DFT results

With PBEsol with a finer k-mesh on r²SCAN+rVV10 geometries, we obtain for a shorted capacitor of monoclinic (P21/c) ZrO2 (001) between Ta-ended TaN(111) electrodes (8 cation planes thick, clamped to the polar phase's lattice, twofold axis a along the polar phase's long axis, rock-salt TaN strained to fit the film, abrupt single-domain model) (remark: not checked against measurements; an electrode reconstructed in the reference capacitor) an energy difference ΔE with respect to the equivalent polar-film capacitor of -35 meV per formula unit.
Calculations on a shorted capacitor of tetragonal (P42/nmc) HfO2 (100) between Ir(110) electrodes (8 cation planes thick, clamped to the polar phase's lattice, pseudocubic indices, fourfold axis in the plane along the polar phase's long axis, fcc Ir strained to fit the film, abrupt single-domain model) with RPBE on r²SCAN+rVV10 geometries (remark: not checked against measurements) yield an energy difference ΔE with respect to the equivalent polar-film capacitor of 44 meV per formula unit and a part of the energy relative to the polar capacitor that comes from the two interfaces and the field of -0.39 J/m^2.